Computed values

Crystal & Space group & Case & Method & Result & observed \\
\hline
B1 Mo1 O4 & No. 141 & - & r2SCAN+U & crystallographic density D$_{x}$ 5.33 g/cm^3; decomposition energy (negative if stable) 40 meV per atom & - \\
protoenstatite (MgO$_{3}$Si) & - & (110) surface & DFT (r2SCAN) & ionization potential (IP) 7.40 eV & - \\
Mn4Al4Si3 & I4/mmm & - & DFT (r2SCAN) & crystallographic density D$_{x}$ 5.11 g/cm^3; decomposition energy (negative if stable) 71 meV per atom; cohesive energy of the solid 4.00 eV atom⁻¹; D(E$_{F}$) 0.18 per eV per atom & - \\
LaPdSi$_{3}$ & I4mm & - & DFT (r2SCAN) & B$_{0}$ 112 GPa & - \\
Be$_{2}$O$_{3}$Zn & I$\bar{4}$m2 & - & DFT (r2SCAN) & magnetic moment 0.00 μB per atom & - \\
S$_{2}$Se$_{12}$Si$_{7}$ & I$\bar{4}$2d & - & hybrid DFT (HSE06) & V/N 31.8 Å³ per atom & - \\
Ba$_{3}$Ge$_{2}$La$_{2}$Se$_{4}$ & P6$_{3}$/mmc & - & r2SCAN+rVV10 & crystallographic density D$_{x}$ 5.62 g/cm^3; decomposition energy (negative if stable) 35 meV per atom; cohesive energy of the solid 5.01 eV atom⁻¹; D(E$_{F}$) 0.19 per eV per atom & - \\
Cu2ZnGeTeS3 & Cm & - & hybrid DFT (HSE06) & computed minimum direct energy gap 1.22 eV; crystallographic density D$_{x}$ 4.87 g/cm^3; decomposition energy (negative if stable) 45 meV per atom & - \\
V6ReFe3 & R-3m & (10-11) surface & DFT (r2SCAN) & work function Φ 3.84 eV & - \\
SbSn$_{2}$ & P$\bar{3}$m1 & - & phonons alone in r2SCAN, at 300 K & electronic mean free path ℓ at T = 300 K calculated with r²SCAN 6.7 nm & - \\
Ba$_{2}$MnO$_{6}$Ta & I4/mmm & - & Boltzmann equation in r2SCAN+U & off-diagonal share of the phonon thermal conductivity at 300 K in an r2SCAN+U BTE calculation 4.67 %; average frequency-normalised phonon broadening at 300 K from r2SCAN+U Boltzmann transport calculations 1.70 % & - \\
AlTiSbO6 & P42nm & - & hybrid DFT (HSE06) & computed minimum direct energy gap 3.36 eV & - \\
Te & Pm$\bar{3}$m & NSP calculation & r2SCAN+rVV10 & E$_{f}$ 0.07 eV atom⁻¹ & Te (amorphous): formation enthalpy = 2.7 kcal/mol (298 K) \\
BaBi$_{2}$Mg$_{2}$ & Pnma & (201) surface & DFT (r2SCAN) & specific surface energy 0.51 J/m² & - \\
Ba9La2Ti12O36 & P3m1 & - & r2SCAN, of the electrons alone, at long wavelengths & RI 2.335; optical birefringence 0.067 & - \\
Al$_{3}$C$_{6}$Zr$_{4}$ & P6$_{3}$/mmc & - & DFT (r2SCAN) & magnetic moment 0.00 μB per atom & - \\
Cs2BiSb & P21/c & - & r2SCAN+rVV10 & crystallographic density D$_{x}$ 5.26 g/cm^3; decomposition energy (negative if stable) 2 meV per atom; cohesive energy of the solid 2.30 eV atom⁻¹ & - \\
CaMgNi4 & F-43m & - & DFT (r2SCAN) & magnetic moment 0.23 μB per atom & - \\
TiOCl2 & P63/mmc & - & HSE06+D3 & magnetic moment 0.00 μB per atom & - \\
AlBe$_{2}$NaO$_{4}$ & R$\bar{3}$m & - & DFT (r2SCAN) & computed band gap E$_{g}$ 6.53 eV & - \\
SnGeTe2 & Cm & - & DFT (r2SCAN) & crystallographic density D$_{x}$ 6.07 g/cm^3; decomposition energy (negative if stable) 29 meV per atom; cohesive energy of the solid 3.06 eV atom⁻¹ & - \\
Cd2Sn5O9Te2 & P1 & - & hybrid DFT (HSE06) & computed minimum direct energy gap 1.72 eV & - \\
CaSiTeO6 & P312 & temperature: 300 & hybrid DFT (HSE06) & highest principal lattice thermal conductivity at 300 K from the Peierls–Boltzmann equation with the HSE06 hybrid functional 17.69 W/(m·K); mean phonon thermal conductivity κ$_{ph}$ at 300 K for isotopically pure material (Boltzmann transport, HSE06) 14.09 W/(m·K); four-phonon scattering rate normalized to the total rate for heat-carrying phonons at 300 K (BTE at the HSE06 level) 3.0 %; phonon MFP at 50% of cumulative κ$_{L}$ at 300 K from the HSE06 Boltzmann transport equation 44.4 nm; lattice contribution to the a-axis thermal conductivity at 300 K (HSE06 + BTE) 17.69 W/(m·K); HSE06-BTE κ$_{l}$ ∥ b at 300 K 17.69 W/(m·K) & - \\
CuMgScTe$_{4}$Tl$_{2}$ & R3m & - & hybrid DFT (HSE06) & computed minimum direct energy gap 1.51 eV & - \\